Q: What does r2SCAN+rVV10 give for the reaction Zr(Me2amd)* + 3 F* → Zr vacancy + ZrF3(Me2amd)(g) (Me2amd = N,N'-dimethylacetamidinate) at a top Zr atom (originally bonded to 6 F; already out on the surface, 6.4 Å from its lattice site) on F-covered monoclinic ZrO2(-111), 18.0 F atoms/nm² (in a rebuilt form of the surface, 1.33 nm² cell) (remark: not checked against measurements; includes a rearrangement of the surface; the surface has many rebuilt forms, and lower ones may exist; the surface is metastable, as it has a lower form)?
A: The desorption energy of the volatile etch product is 3.03 eV.